Simulation summary

Task: estimate the PET-MAD-S 1.6 (machine-learned potential) result for Ag₂In₂Zr₂Te₃Se₃ (#6).
Answer: E_f -0.75 eV atom⁻¹

Task: estimate the DFT (PBEsol) result for MgZn5S2Te4 (P3m1) (at 6 GPa) (remark: without LO-TO splitting).
Answer: highest optical phonon frequency at Γ 424 1/cm